## OsF2⁻ formation by electron attachment to gas-phase OsOF2 with loss of a neutral oxygen atom
CCSD(T)//ωB97X-D3(BJ) results
remark: not checked against measurements; some of this molecule's thresholds have a large triples correction
thermochemical threshold energy at 0 K: 3.18 eV

## gas-phase dissociative ionization e⁻ + AlMe2(OMe) → AlMe(OMe)⁺ + CH3 + 2 e⁻
CCSD(T)//ωB97X-D3(BJ) results
remark: not checked against measurements
thermochemical threshold energy at 0 K: 9.91 eV

## AsOI⁻ formation by electron attachment to gas-phase AsO2I with loss of a neutral oxygen atom
ωB97M-V//ωB97X-D3(BJ) results
remark: not checked against measurements
thermochemical threshold energy at 0 K: 0.86 eV

## gas-phase dissociative electron attachment e⁻ + ZrCl2(NMe2)2 → ZrCl2(NMe2) + NMe2⁻
r2SCAN-D4//ωB97X-D3(BJ) results
remark: not checked against measurements
thermochemical threshold energy at 0 K: 3.20 eV

## gas-phase dissociative ionization e⁻ + NiPr2 → NiPr⁺ (rearranged) + iPr + 2 e⁻, parent molecule: diisopropylaminyl radical
r2SCAN-D4//ωB97X-D3(BJ) results
remark: not checked against measurements
thermochemical threshold energy at 0 K: 9.16 eV

## gas-phase dissociative electron attachment e⁻ + Sn(iPr)(NMe2)3 → Sn(iPr)(NMe2)2⁻ + NMe2
B2GP-PLYP-D3(BJ)//ωB97X-D3(BJ) results
remark: not checked against measurements
thermochemical threshold energy at 0 K: 0.57 eV

## dissociative ionization of gaseous CF3SF5 by electron impact to give SF5 + CF3⁺ + 2 e⁻, parent molecule: trifluoromethylsulfur pentafluoride
B2GP-PLYP-D3(BJ)//ωB97X-D3(BJ) results
remark: not checked against measurements
thermochemical threshold energy at 0 K: 11.70 eV

## fragmentation of a free LaCl molecule into the La⁻ anion and atomic chlorine upon electron capture
CCSD(T)//ωB97X-D3(BJ) results
remark: not checked against measurements; a ground state's spin is unsure; an atom's spin-orbit lowering may be too small
thermochemical threshold energy at 0 K: 4.60 eV